DFT results

Compound; Space group; Theory; Permittivity at 633 nm (ε1); Permittivity at 633 nm (ε2)
Zn8As5P; F-43m; DFT-r2SCAN; 5.8; 5.9
BiTi₂Se₆; C2/m, no. 12; r2SCAN+rVV10; 4.6; 10
YMgPt; Pnma, no. 62; DFT-r2SCAN; -6.7; 18
YNiSi2; R-3m; DFT-r2SCAN; 7.6; 16
Ba₂Ni₃; P3̄m1, no. 164; r2SCAN+rVV10; 0.33; 9.6
Ca₂Cu₄Ga₃Ge; P4̄m2, no. 115; DFT-r2SCAN; -17; 14
BaCaSn₃; Cmce, no. 64; DFT-r2SCAN; 8.7; 23
YRh6Ge3Si; P-6m2; DFT-r2SCAN; 1.2; 22
VCoB₃; Cmcm, no. 63; DFT-r2SCAN; 1.8; 25
MoCrIr₆; P4/mmm, no. 123; DFT-r2SCAN; 1.7; 44
La₆Pd₁₃Cd₄; Im3̄m, no. 229; DFT-r2SCAN; 1.1; 17
Sr₂NiRh₃Ga₄; P4̄m2, no. 115; DFT-r2SCAN; -8.3; 16